{"compound": "hexagonal TiCo6Ge6", "space_group": "P6/mmm", "system": "-2.25% uniaxial strain along [0001], other dimensions held", "method": "HSE06 hybrid DFT", "D(E) averaged from about 0.4 eV below to about 0.4 eV above EF [states/eV per atom]": 0.236}
{"compound": "trigonal NbPt3S8", "space_group": "P-3m1", "system": "+3.6% biaxial strain in the (0001) plane, other dimensions held", "method": "rev-vdW-DF2", "D(E) averaged from about 0.4 eV below to about 0.4 eV above EF [states/eV per atom]": 0.260, "strain-induced change in total energy [meV per atom]": 32.49, "average in-plane stress (tensile positive) [GPa]": 7.299}
{"compound": "orthorhombic In3B3N4P2", "space_group": "Amm2", "system": "on the lattice of In3B3N4As2", "method": "rev-vdW-DF2", "D(E) averaged from about 0.4 eV below to about 0.4 eV above EF [states/eV per atom]": 0.220}
{"compound": "tetragonal LiZrPdAl", "space_group": "P4/nmm", "method": "rMS-RPBEl", "D(E) averaged from about 0.4 eV below to about 0.4 eV above EF [states/eV per atom]": 0.378, "energy per atom referenced to the F-43m atomic arrangement [meV per atom]": 180.5}
{"compound": "trigonal Ag8CuSn3", "space_group": "P3m1", "system": "at 2 GPa", "method": "rVV10", "remark": "doubtful", "D(E) averaged from about 0.4 eV below to about 0.4 eV above EF [states/eV per atom]": 0.366}
{"compound": "MnNi2Bi", "space_group": "P4/mmm", "method": "r2SCAN meta-GGA", "D(E) averaged from about 0.4 eV below to about 0.4 eV above EF [states/eV per atom]": 0.705, "maximum site-projected spin moment [Bohr magnetons]": 3.974}
{"compound": "triclinic Pd8Ni3Pt", "space_group": "P1", "system": "-0.8% uniaxial strain along [100]", "method": "HSE06 hybrid DFT", "D(E) averaged from about 0.4 eV below to about 0.4 eV above EF [states/eV per atom]": 0.396, "spin polarization around the Fermi energy [%]": -36.95, "maximum site-projected spin moment [Bohr magnetons]": 1.467}
{"compound": "BeCu2SiTeSe3", "space_group": "P1", "system": "P1 order with 50% unlike pairs", "method": "PBEsol+D3", "D(E) averaged from about 0.4 eV below to about 0.4 eV above EF [states/eV per atom]": 0.260}
{"compound": "trigonal BaTiRuO6", "space_group": "P-31c", "method": "r2SCAN meta-GGA", "D(E) averaged from about 0.4 eV below to about 0.4 eV above EF [states/eV per atom]": 0.295, "spin polarization around the Fermi energy [%]": 99.24, "maximum site-projected spin moment [Bohr magnetons]": 1.452, "energy per atom referenced to the P312 atomic arrangement [meV per atom]": 0.057}
{"compound": "trigonal Ir5Ni2Ge4", "space_group": "P3m1", "method": "DFT (PBEsol)", "D(E) averaged from about 0.4 eV below to about 0.4 eV above EF [states/eV per atom]": 0.577}
{"compound": "Ti2AsPSe8", "space_group": "C2/m", "method": "mBEEF", "D(E) averaged from about 0.4 eV below to about 0.4 eV above EF [states/eV per atom]": 0.338}
{"compound": "monoclinic V5Au7", "space_group": "C2/m", "method": "TM", "remark": "doubtful", "D(E) averaged from about 0.4 eV below to about 0.4 eV above EF [states/eV per atom]": 0.985, "spin polarization around the Fermi energy [%]": 12.05, "maximum site-projected spin moment [Bohr magnetons]": 1.778}
{"compound": "triclinic ordered Hf0.5Ti0.5SnSe4", "space_group": "P-1", "method": "rVV10", "D(E) averaged from about 0.4 eV below to about 0.4 eV above EF [states/eV per atom]": 0.410}
{"compound": "trigonal GeTeSe", "space_group": "P-3m1", "method": "HSE06 hybrid DFT", "D(E) averaged from about 0.4 eV below to about 0.4 eV above EF [states/eV per atom]": 0.377}
{"compound": "BiAsTe", "space_group": "Pnma", "system": "on the lattice of BiAsSe", "method": "v2-sregTM", "D(E) averaged from about 0.4 eV below to about 0.4 eV above EF [states/eV per atom]": 0.138}
{"compound": "TaW3Se8", "space_group": "Pmm2", "method": "GFN1-xTB (tight binding)", "D(E) averaged from about 0.4 eV below to about 0.4 eV above EF [states/eV per atom]": 0.352}
{"compound": "Ca2Cu6P5", "space_group": "I4/mmm", "system": "-0.8% biaxial strain in the (001) plane", "method": "DFT (PBEsol)", "D(E) averaged from about 0.4 eV below to about 0.4 eV above EF [states/eV per atom]": 0.206, "strain-induced change in total energy [meV per atom]": 1.219, "average in-plane stress (tensile positive) [GPa]": -1.438}
{"compound": "In2Al4N3Sb3", "space_group": "P3m1", "method": "WC", "D(E) averaged from about 0.4 eV below to about 0.4 eV above EF [states/eV per atom]": 0.350}
{"compound": "cubic MnPtCuAl", "space_group": "F-43m", "system": "spins parallel", "method": "vdW-DF2", "D(E) averaged from about 0.4 eV below to about 0.4 eV above EF [states/eV per atom]": 0.501, "spin polarization around the Fermi energy [%]": -21.85, "maximum site-projected spin moment [Bohr magnetons]": 3.547}
{"compound": "orthorhombic InNbF5", "space_group": "Imma", "method": "DFT (PBEsol)", "D(E) averaged from about 0.4 eV below to about 0.4 eV above EF [states/eV per atom]": 0.444}
{"compound": "monoclinic NiSi", "space_group": "C2/c", "method": "LAK", "D(E) averaged from about 0.4 eV below to about 0.4 eV above EF [states/eV per atom]": 0.332}
{"compound": "orthorhombic NiVO4", "space_group": "Imma", "system": "+2.4% biaxial strain in the (001) plane", "method": "GAM", "D(E) averaged from about 0.4 eV below to about 0.4 eV above EF [states/eV per atom]": 0.507, "spin polarization around the Fermi energy [%]": -11.42, "maximum site-projected spin moment [Bohr magnetons]": 1.040}
{"compound": "rhombohedral MnRh3O8", "space_group": "R-3m", "method": "LDA (VWN)", "D(E) averaged from about 0.4 eV below to about 0.4 eV above EF [states/eV per atom]": 0.735, "spin polarization around the Fermi energy [%]": 8.40, "maximum site-projected spin moment [Bohr magnetons]": 2.511}
{"compound": "trigonal Ti5Ni2Si2Ge2", "space_group": "P3m1", "method": "DFT (PBEsol)", "D(E) averaged from about 0.4 eV below to about 0.4 eV above EF [states/eV per atom]": 0.971}